Within PBEsol, Pu2Rh2In (space group P4/mbm) (shear strain of +3% between the [110] and [001] directions) is found to have an average DOS within approximately ±0.2 eV of the Fermi level of 2.704 states/eV per atom, a spin polarization near EF of 82.60 %, a largest local magnetic moment (spin contribution) of 4.570 Bohr magnetons, an energy relative to the unstrained structure of 1.858 meV per atom and a shear stress component of 1.004 GPa.

Co2Pt3 (space group C2/m) (fixed Co2Ni3 cell) was studied in AM05, where its average DOS within approximately ±0.2 eV of the Fermi level equals 1.196 states/eV per atom, its spin polarization near EF equals 2.79 % and its largest local magnetic moment (spin contribution) equals 1.096 Bohr magnetons.

Within r2SCAN, Ag4In2SnSb (space group Pm) is found to have an average DOS within approximately ±0.2 eV of the Fermi level of 0.361 states/eV per atom.

Within HSE06, MnIrCoPb (space group F-43m) is found to have an average DOS within approximately ±0.2 eV of the Fermi level of 0.361 states/eV per atom, a spin polarization near EF of -2.50 %, a VRH shear modulus G of 52.32 GPa, a modulus of elasticity (Hill average) of 139.2 GPa, an elastic stiffness constant C11 of 172.0 GPa and an elastic stiffness constant C12 of 118.6 GPa.

PdCo4 (space group C2/m) was studied in PBEsol, where its average DOS within approximately ±0.2 eV of the Fermi level equals 1.025 states/eV per atom, its spin polarization near EF equals -72.08 % and its largest local magnetic moment (spin contribution) equals 1.705 Bohr magnetons.

Within r2SCAN, ZnAu2Ga (space group P63/mmc) (at 2.5 GPa) is found to have an average DOS within approximately ±0.2 eV of the Fermi level of 0.180 states/eV per atom.

Within PBEsol, NiPt3Te4 (space group Fmmm) is found to have an average DOS within approximately ±0.2 eV of the Fermi level of 0.185 states/eV per atom.

Hf3Zr3GeSi2 (space group P-62m) (fixed Hf3Ti3GeSi2 cell) was studied in r2SCAN+SOC, where its average DOS within approximately ±0.2 eV of the Fermi level equals 0.667 states/eV per atom.

TiRe2S4Se2 (space group P3m1) (external pressure of 4 GPa) was studied in r2SCAN+D3(BJ), where its average DOS within approximately ±0.2 eV of the Fermi level equals 0.610 states/eV per atom.

MgPtNiIn (space group F-43m) (under uniaxial strain of +1% in the [111] direction) was studied in PBEsol, where its average DOS within approximately ±0.2 eV of the Fermi level equals 0.513 states/eV per atom, its average band velocity magnitude at EF equals 6.655 10⁵ m/s, its energy relative to the unstrained structure equals 0.801 meV per atom and its axial stress under uniaxial loading (tensile positive) equals 1.805 GPa.

Ti3Te4 (space group C2/m) was studied in BEEF-vdW, where its average DOS within approximately ±0.2 eV of the Fermi level equals 0.818 states/eV per atom.

SrCuSn (space group P6_3/mmc) was studied in HSE06, where its average DOS within approximately ±0.2 eV of the Fermi level equals 0.545 states/eV per atom, its elastic stiffness constant C11 equals 61.61 GPa, its elastic stiffness constant C12 equals 71.13 GPa, its elastic stiffness constant C13 equals 23.82 GPa, its elastic stiffness constant C33 equals 56.27 GPa and its elastic stiffness constant C44 equals 24.36 GPa.

Rh2NiCuAl6 (space group Amm2) was studied in r2SCAN (remark: doubtful), where its average DOS within approximately ±0.2 eV of the Fermi level equals 0.300 states/eV per atom.

Within rev-vdW-DF2, Hf2NbAl (space group Cmcm) is found to have an average DOS within approximately ±0.2 eV of the Fermi level of 0.825 states/eV per atom.

Within revTPSS, MnPt4Pd3 (space group I4/mmm) is found to have an average DOS within approximately ±0.2 eV of the Fermi level of 1.181 states/eV per atom, a spin polarization near EF of 12.14 % and a largest local magnetic moment (spin contribution) of 3.812 Bohr magnetons.

Within r2SCAN, Fe5Ni3 (space group Cmmm) is found to have an average DOS within approximately ±0.2 eV of the Fermi level of 0.620 states/eV per atom, a spin polarization near EF of -59.05 % and a largest local magnetic moment (spin contribution) of 2.912 Bohr magnetons.